compound & space group & method & result \\
\hline
H4NiO2F2 & C2/m & HSE06 & largest on-site spin moment 1.718 Bohr magnetons \\
Pb$_{2}$ZrTiO$_{6}$ & P4/mmm, tetragonal & MACE-MPA-0+D3(BJ) (machine-learned potential) & heat of formation -2.53 eV atom⁻¹ \\
Rb2BaZn2S4 & C2/m & PBEsol & Ba-site bond length averaged over the 10 nearest neighbours 3.305 angstrom \\
Mg4SiGe3N8 & P-4 & PET-OMAD-S (machine-learned potential) & second-order elastic constant C$_{44}$ 132.2 GPa; Voigt-Reuss-Hill Poisson ratio ν$_{VRH}$ 0.285; polycrystalline longitudinal elastic wave velocity v$_{l}$ 7.976 km/s; isotropic aggregate V$_{S}$ 4.377 km/s; Debye temperature from elastic constants 643.8 K \\